Calculated properties

Crystal, Symmetry, System, Functional, Remark, Result, experiment
CdPbS2, P4/mmm, at 6 GPa, LDA, -, lowest zone-centre optic mode frequency (negative when imaginary) 46.42 cm⁻¹, -
hawleyite (CdS), -, -, PBEsol, -, theoretical band gap 1.0 eV, "band gap 2.42 eV (sphalerite, 298 K)"
AlNaK2F6, "Fm-3m, no. 225", biaxially strained by +1% in the (111) plane, PBE, -, strain energy 0.822 meV/atom; direction-averaged in-plane stress σip (positive for tension) 0.850 GPa, -
WNbGeSi3, "Amm2, no. 38", -, PET-OMAD-S (machine-learned potential), -, lowest zone-centre optic mode frequency (negative when imaginary) 154.3 cm⁻¹, -
Al3GaPAs3, "Cm, no. 8", uniaxially strained by -0.8% along [010], SCAN, doubtful, CBM effective mass 0.28 mₑ, -
MoCrO6, "P4mm, no. 99", -, PBEsol, -, lowest zone-centre optic mode frequency (negative when imaginary) -575.0 cm⁻¹, -
GeSiC2, R3m, +0.5% biaxial strain in the (11-20) plane, PET-OMAD-S (machine-learned potential), -, strain energy 0.821 meV/atom; direction-averaged in-plane stress σip (positive for tension) 2.360 GPa, -
NbTaO5, "P2/m, no. 10", under +0.75% shear between [001] and [010], PBEsol, -, CBM effective mass 0.66 mₑ, -
Cu4Ag2Ni, "I4mm, no. 107", at p = 8 GPa, PBEsol, -, (V − V0)/V0 -4.552 %, -
ZnLa2O4, "Cmce, no. 64", -, SevenNet-l3i5 (machine-learned potential), without LO-TO splitting, top zone-centre optical mode 598 cm⁻¹, -
ordered CdS0.5Se0.5, "P-6m2, no. 187", biaxially strained by +1.2% in the (0001) plane, PBEsol+D3(BJ), -, average volume per atom 21 A^3/atom, -
2H-SiC, -, uniaxially strained by -1.5% along [11-20], WC, -, directionally averaged hole effective mass (harmonic mean) 0.684 mₑ, "unstrained SiC (6H, P63mc): hole mass 1 m_e"